Simulation summary

Q: What does MACE-MPA-0 (machine-learned potential) give for In3SbTe2 (I4/mmm) (remark: without LO-TO splitting)?
A: The ω_max(Γ) is 104 cm⁻¹.

Q: What does rVV10 give for bcc SF6 (Im-3m) (remark: without LO-TO splitting)?
A: The ω_max(Γ) is 798 cm⁻¹.

Q: What does r2SCAN meta-GGA give for Co3V2 (I4/mmm) (under 4 GPa pressure) (remark: without LO-TO splitting)?
A: The ω_max(Γ) is 305 cm⁻¹.

Q: What does optB86b-vdW give for TeSe2 (C2) (remark: doubtful: it relaxed to a cell whose proportions differ from the given one's by over 8%; without LO-TO splitting)?
A: The ω_max(Γ) is 170 cm⁻¹.